Q: What does r²SCAN give for HfNi4Be2Si2(101) surface (P4/mmm, No. 123) (NM calculation)?
A: The surface formation energy is 2.29 J/m2.

Task: estimate the r²SCAN+rVV10 with HSE06 band edges result for a cubic FeCo (110) contact to orthorhombic CaZrO3 (100), fit 2 (remark: this method failed a lab check: a barrier's change between two metals on one substrate).
Answer: n-type Schottky barrier 1.29 eV and p-type Schottky barrier 4.35 eV